First-principles data

Crystal, System, Functional, Remark, Shortest bond length Al-O [Å], Longest bond length Al-O [Å], Shortest bond length Al-O (to the surface) [Å], Longest bond length Al-O (to the surface) [Å], Height above the adsorbate-free surface's top heavy atom [Å]
"hydroxylated α-Al2O3(0001), with 15.3 bridging OH per nm²", "Al atom (in C3H8AlO2; bonded to 2 O, and to 3 O of the surface) of the adsorbed product of the step O-AlMe(OiPr)* + H2O → O-Al(OH)(OiPr)* + CH4 (earlier: AlMe2(OiPr) monomer binds at O-H and loses Me as CH4), coverage 0.73 per nm²", r²SCAN+rVV10, the product may have lower forms, 1.74, 1.81, 1.77, 2.12, 1.2